With LAK ΔSCF on r2SCAN geometries, we obtain for an O atom (neighbours Zn at 1.98 Å (which has 4 O), Zn at 2.00 Å (4 O), In at 2.15 Å (5 O), In at 2.25 Å (6 O); 2.56 Å from the defect) at an O vacancy (charge 0; the missing O was bonded to 1 In and 2 Zn; nearest metals Zn at 1.6 Å, Zn at 1.6 Å, In at 2.1 Å, Zn at 2.8 Å and In at 3.0 Å) in amorphous In-Ga-Zn-O (In:Ga:Zn = 1:1:2) (remark: not checked against measurements; a learned potential made the glass) an O 1s core-level binding energy shift relative to the O average in the defect-free film of -0.65 eV.
Calculations on an ordered monolayer of the carboxylic acid C9H18O2 (R-COOH → RCOO* + H*, R = octyl, H* on a surface anion) on clean AlN(10-10) surface (2.59 molecules per nm², 2 per cell) with optB88-vdW on rev-vdW-DF2 geometries (remark: this kind of calculation missed its lab check; such changes were mostly too negative) yield a work function shift ΔΦ on coating (vacuum-level step, excluding band bending) of -1.50 eV.
Calculations on Hf on Ga's site in luzonite Ga3AlAs4 (P-43m) (an ordered alloy) with hybrid DFT (HSE06) (remark: this method missed its lab check on levels) yield a zero-phonon line energy E_ZPL for capture of a hole by the defect with charge 0 of 1.35 eV, a lattice reorganization energy λ (h⁺ capture, initial q = 0) of 0.09 eV, an emission peak energy for radiative hole capture in charge state 0 of 1.26 eV and a PL band width W(300 K) for hole capture by the 0 state of 0.16 eV.
Calculations on an ordered monolayer of the thiol C11H24OS (R-SH → RS* + ½ H2, R = 11-hydroxyundecyl) on clean RuAl(110) surface (3.19 molecules per nm², 2 per cell) with rev-vdW-DF2 (remark: this kind of calculation missed its lab check; r2SCAN+rVV10's magnetism here may be an artefact) yield a monolayer height, measured from the uncoated surface's highest atom to the molecules' highest atom with H omitted of 10.0 Å.
With rev-vdW-DF2, we obtain for TaBr5 adsorbed on Si-terminated TaSi2(10-12) precovered with 6.5 Br per nm² (1.53 nm² cell) a longest intra-adsorbate Ta-Br bond length of 2.49 Å.
Calculations on atomic oxygen occupying a subsurface interstice of aluminum/rhodium-terminated RhAl(110) (1.3 O atoms/nm², most stable site 2.15 to 4.3 Å deep) with RPBE on rescaled rev-vdW-DF2 geometries (remark: the same calculation in rev-vdW-DF2 missed its lab check on pure metals) yield a reaction energy for H2O(g) → O(absorbed) + H2(g) (negative if exothermic) of 3.24 eV and an E − E(O on surface) of 3.52 eV.
Calculations on an isolated [10-10] nanowire with a diameter of 1.66 nm, made of MoP (P-6m2, hexagonal) (84 atoms per repeat, as Mo42P42, 300 K, current along the wire) with PBEsol on rescaled r2SCAN geometries (remark: not checked against measurements; functionals differ widely on its moments) yield a ballistic quantum conductance at ΔEF = -0.2 eV of 6.98 G₀, a ballistic quantum conductance at ΔEF = -0.1 eV of 6.36 G₀, a ballistic quantum conductance at ΔEF = +0.1 eV of 5.47 G₀ and a ballistic quantum conductance at ΔEF = +0.2 eV of 4.79 G₀.
Calculations on the band of the Si-H stretch of SiH bonded to three Si (2 modes per cell) beside the reacting site before the step PH3(g) → PH2* + H* (at two bonded surface atoms (bare Si and bare Si)) on otherwise H-terminated Si(110) (1.3 nm² cell) with r2SCAN+rVV10 yield an intensity-weighted harmonic frequency ΣI_iω_i/ΣI_i of 2141 cm-1, a 0→1 transition wavenumber (Morse oscillator estimate) of 2060 cm-1 and a ν̃_harm with H replaced by ²H of 1539 cm-1.
With r2SCAN on HSE06 geometries, we obtain for an oxygen vacancy next to a silicon vacancy in zircon-type O4SiZr (charge -3, spin 1/2, about Cs symmetry, nucleus: Zr with 7 O at 2.00 to 2.36 Å, 3.71 Å from the atom with the most spin) a local spin population from Voronoi analysis of 0.196 electrons.
Calculations on an O atom (bonded to 2 Ga and 1 Zn; 2.70 Å from the defect) at interstitial H (charge -1; as H on metal; nearest metals Zn at 1.7 Å, Ga at 1.7 Å, Ga at 2.8 Å, Ga at 3.0 Å and Ga at 3.4 Å) in amorphous Ga-Zn mixed oxide with a molar Ga-to-Zn ratio of 2:1 with DFT (r2SCAN) (remark: not checked against measurements; a learned potential made the glass; usually not the lowest form at this charge; without the cell's charged background, about 0.2 eV higher per unit of positive charge; with the core hole its sign may differ) yield an O 1s BE shift (initial state only) vs. mean O BE of the defect-free film of 0.18 eV and an initial-state O 1s core-level binding energy shift relative to the same atom in the defect-free structure of -0.11 eV.
Calculations on a neutral Sb atom on Si's site in biaxially strained H-passivated Si(001)-2×1 (ε = +1.5%) (2.44 nm² cell) with r2SCAN+rVV10 (remark: a state is metallic, and so sensitive to the k-mesh) yield a change in the cell's outward dipole (with Sb in the third atomic layer (between the dimer rows), from the slab with Sb in the ninth atomic layer) of 0.37 e Å, a change in the cell's outward dipole (with Sb in the third atomic layer (under a dimer row), from the slab with Sb in the ninth atomic layer) of 0.31 e Å, a change in the cell's outward dipole (with Sb in the fourth atomic layer (between the dimer rows), from the slab with Sb in the ninth atomic layer) of 0.28 e Å, a change in the cell's outward dipole (with Sb in the fourth atomic layer (under a dimer row), from the slab with Sb in the ninth atomic layer) of 0.29 e Å and a change in the cell's outward dipole (with Sb in the sixth atomic layer, from the slab with Sb in the ninth atomic layer) of 0.17 e Å.
Calculations on an O atom (bonded to 3 Ga; 2.56 Å from the defect) at interstitial H (charge -1; as H on metal; nearest metals Zn at 1.7 Å, Ga at 1.8 Å, Zn at 2.6 Å, Ga at 2.7 Å and Zn at 2.7 Å) in amorphous Ga-Zn oxide (Ga:Zn = 1:1) with LAK on r2SCAN geometries (remark: such values missed their lab check; a learned potential made the glass; usually not the lowest form at this charge) yield a ¹⁷O quadrupolar coupling constant C_Q of 4.92 MHz.